DFT results

SG4 predicts that MgAuCuGa (#216) has a softest optical mode frequency at q = 0 (negative if unstable) of 87.94 cm-1.

r2SCAN+D4 predicts that BaBiO2I (I4mm) has a softest optical mode frequency at q = 0 (negative if unstable) of 55.69 cm-1, a mean clamped-ion dielectric constant of 5.148, a mean long-wavelength refractive index of 2.269 and a signed birefringence (nε − nω) of -0.234.

HISS gives Ti2Rh (#139) (-3.6% biaxial strain in the (001) plane, other dimensions held) a softest optical mode frequency at q = 0 (negative if unstable) of 208.6 cm-1.

DFT (r2SCAN) gives Sc2InN3 (#164) (-0.5% uniaxial strain along [0001]) a softest optical mode frequency at q = 0 (negative if unstable) of 126.2 cm-1, a directionally averaged lattice thermal conductivity κL at 300 K of 14.48 W/(m·K), a κ_lat ⊥ c at 300 K of 16.03 W/(m·K), a κph ∥ c at 300 K of 11.39 W/(m·K) and an isotropic average of the lattice thermal conductivity tensor at 300 K in the absence of isotopic disorder of 14.50 W/(m·K).

SG4 gives CdSc2Ag (#123) (on the lattice of CdY2Ag) a softest optical mode frequency at q = 0 (negative if unstable) of 58.47 cm-1.

r2SCAN+D3(BJ) predicts that Zr2Pt2Se7Te (#156) has a softest optical mode frequency at q = 0 (negative if unstable) of 19.19 cm-1.

DFT-PBEsol gives LiZn2GaS4 (#121) (at 10 GPa) a softest optical mode frequency at q = 0 (negative if unstable) of 78.82 cm-1, a mean clamped-ion dielectric constant of 5.724, a mean long-wavelength refractive index of 2.393 and a signed birefringence (nε − nω) of 0.019.

DFT (r2SCAN) gives In2Al2SbAs3 (P-4m2) (+0.75% uniaxial strain along [001]) a softest optical mode frequency at q = 0 (negative if unstable) of 39.77 cm-1.

MACE-MPA-0+D3(BJ) (machine-learned potential) predicts that rhombohedral Sb2Te3 (#166) (-1.6% uniaxial strain along [1-100]) has a softest optical mode frequency at q = 0 (negative if unstable) of 55.25 cm-1.

rVV10 predicts that Cd3GeI8 (#166) (-0.5% biaxial strain in the (0001) plane) has a softest optical mode frequency at q = 0 (negative if unstable) of 33.91 cm-1.

hybrid DFT (HSE06) gives CdLaYAl (#216) (on the lattice of MgLaYAl) a softest optical mode frequency at q = 0 (negative if unstable) of 104.1 cm-1.

MACE-MPA-0 (machine-learned potential) gives Rb2Li2OBr2 (#139) a softest optical mode frequency at q = 0 (negative if unstable) of -205.2 cm-1.

DFT (r2SCAN) predicts that CrZrCN (#160) (remark: not the ground state) has a softest optical mode frequency at q = 0 (negative if unstable) of 180.0 cm-1.

r2SCAN+rVV10 predicts that In2GaF5 (#107) (+2% uniaxial strain along [110], other dimensions held) has a softest optical mode frequency at q = 0 (negative if unstable) of 45.49 cm-1.

r2SCAN+D3(BJ)-ATM predicts that LuHfTaO6 (#102) has a softest optical mode frequency at q = 0 (negative if unstable) of 67.00 cm-1, a mean clamped-ion dielectric constant of 4.499, a mean long-wavelength refractive index of 2.121 and a signed birefringence (nε − nω) of 0.102.

hybrid DFT (HSE06) gives Pb3GeO (#74) a softest optical mode frequency at q = 0 (negative if unstable) of -151.8 cm-1.